Computed values

When an O atom (bonded to 2 In and 1 Zn at 2.07 to 2.15 Å) in a-In–Ga–Zn–O with cation ratio In:Ga:Zn = 5:1:3 (defect-free, quenched sample 5) is calculated with r²SCAN with semicore states (remark: such values missed their lab check; a learned potential made the glass), the quadrupole coupling C_Q of ¹⁷O is 3.41 MHz.
When the aqueous-phase hydrolysis of the Ge-Si linkage by H₃O⁺ in the GeH(SiH₃)(OH)-SiH₃ cluster representing SiGe (3 further explicit waters, etchant at 1 mol/L, direct path with no adduct) is calculated with ωB97M-V/C-PCM//B3LYP-D4 (remark: this method missed its lab check; a structure keeps a stray imaginary mode; probably too high, as the hydronium must stay beside the bond), the Gibbs energy of the transition state relative to the separated reactants (Ge-O forms, Ge-Si breaks and H transfer, 25 °C) is 196.1 kJ/mol.
We ran PBE0-D3(BJ)//ωB97X-D3(BJ) on the gas-phase oxygen atom transfer reaction CoCl₂ + N₂O → CoOCl₂ + N₂ (remark: the same calculation in ωB97M-V missed its lab check on transition metals' reaction enthalpies) and found that its reaction enthalpy at 298 K is 52.2 kJ/mol.
When the aqueous oxidation of the Si-Si bond of SiH2-Si on an edge of a ten-atom cage cut from silicon and capped with H, as on a (100) face (a cluster model of silicon) by H2O2 with NH3 (3 further explicit waters, etchant at 1 mol/L, its parts already together, multistep oxidation) is calculated with B3LYP-D4/C-PCM (remark: this method missed its lab check), the Gibbs energy rise at 25 °C (between the two points that set ωB97M-V's barrier) is 87.6 kJ/mol.
We ran r²SCAN+rVV10 on a single Co adatom on Ru(0001) with Ir in a quarter of its top layer (remark: this method missed its lab check on metal adatoms; the program warned about an electronic state; the added element's arrangement is assumed) and found that its adsorption energy from the free atom (negative if bound) is -4.019 eV.
When a cluster of 3 Mn atoms on the bare MgO(100) surface (lowest form found, unreacted with the surface) is calculated with rev-vdW-DF2 (remark: the same calculation in r2SCAN+rVV10 missed its lab check), the binding energy per atom against isolated adatoms (positive if bound) is 0.59 eV, the energy to detach one atom as an isolated adatom is 1.19 eV and the binding energy per atom against free atoms (positive if bound) is 1.45 eV.
We ran optB88-vdW//rev-vdW-DF2 on RuCl2(CO) adsorbed on Al/Ru-terminated RuAl(110) (remark: the same calculation in rev-vdW-DF2 missed its lab check) and found that its formation energy (against Ru(s), CH4(g), H2O(g), HCl(g) and H2(g)) is -0.77 eV.
When an O atom (bonded to 4 In; 3.42 Å from the defect) at interstitial H (charge -1; as a hydroxyl; nearest metals In at 2.5 Å, In at 2.7 Å, In at 2.7 Å, In at 2.7 Å and In at 2.8 Å) in amorphous In-Ga oxide (In:Ga = 2:1) is calculated with HSE06 on r²SCAN geometries (remark: such values missed their lab check; a learned potential made the glass; metals trap two of the electrons, and in HSE06 such forms are almost never as stable as charge +1; includes a lasting rearrangement of the glass), the quadrupole coupling C_Q of ¹⁷O is 2.48 MHz.